Calculated properties

formula, case, method, remark, result
gaseous SbCl2(OMe), name: dichloro(methoxo)antimony, binary-encounter-Bethe (BEB) theory on G0W0 levels//ωB97X-D3(BJ), this method missed its lab check, total electron ionization (EI) cross-section maximum 15.8 Å²
gaseous SeH(NEtMe), name: (ethylmethylamido)hydridoselenium, binary-encounter-Bethe (BEB) theory on G0W0 levels//ωB97X-D3(BJ), this method missed its lab check, total electron ionization (EI) cross-section maximum 16.2 Å²
gaseous B(CH2SiMe3)Cl2, name: dichloro(trimethylsilylmethyl)borane, binary-encounter-Bethe (BEB) theory on G0W0 levels//ωB97X-D3(BJ), this method missed its lab check, total electron ionization (EI) cross-section maximum 24.4 Å²
gaseous GeEt2, name: diethylgermanium, binary-encounter-Bethe (BEB) theory on G0W0 levels//ωB97X-D3(BJ), this method missed its lab check, total electron ionization (EI) cross-section maximum 16.7 Å²
gaseous La(NH2)(OiPr)2, name: amidodiisopropoxolanthanum, binary-encounter-Bethe (BEB) theory on G0W0 levels//ωB97X-D3(BJ), not checked against measurements, total electron ionization (EI) cross-section maximum 31.1 Å²; electron energy at which the ionization cross section peaks 74 eV
gaseous RuO2H2, name: dihydridodioxoruthenium, binary-encounter-Bethe (BEB) theory on G0W0 levels//ωB97X-D3(BJ), not checked against measurements, total electron ionization (EI) cross-section maximum 8.59 Å²; electron energy at which the ionization cross section peaks 90 eV
gaseous SiCl3(NMe2), name: trichloro(dimethylamino)silane, binary-encounter-Bethe (BEB) theory on G0W0 levels//ωB97X-D3(BJ), this method missed its lab check, total electron ionization (EI) cross-section maximum 20.9 Å²
gaseous LaH(OEt)2, name: diethoxohydridolanthanum, binary-encounter-Bethe (BEB) theory on G0W0 levels//ωB97X-D3(BJ), not checked against measurements, total electron ionization (EI) cross-section maximum 22.7 Å²; electron energy at which the ionization cross section peaks 73 eV
gaseous Pd(NH2)(hfac), name: amido(hexafluoroacetylacetonato)palladium, binary-encounter-Bethe (BEB) theory on Hartree-Fock orbitals with an ωB97M-V threshold, not checked against measurements, total electron ionization (EI) cross-section maximum 21.8 Å²; electron energy at which the ionization cross section peaks 106 eV
gaseous AlH(tBu), name: (tert-butyl)hydridoaluminium, binary-encounter-Bethe (BEB) theory on G0W0 levels//ωB97X-D3(BJ), this method missed its lab check, total electron ionization (EI) cross-section maximum 16.2 Å²
gaseous [AlBr3]2, name: aluminium tribromide dimer, binary-encounter-Bethe (BEB) theory on Hartree-Fock orbitals with an ωB97M-V threshold, this method missed its lab check, total electron ionization (EI) cross-section maximum 26.8 Å²
gaseous CFCl3, name: trichlorofluoromethane, binary-encounter-Bethe (BEB) theory on G0W0 levels//ωB97X-D3(BJ), this method missed its lab check, total electron ionization (EI) cross-section maximum 12.3 Å²
gaseous SeMe(CF3), name: methyl(trifluoromethyl)selenium, binary-encounter-Bethe (BEB) theory on G0W0 levels//ωB97X-D3(BJ), this method missed its lab check, total electron ionization (EI) cross-section maximum 11.7 Å²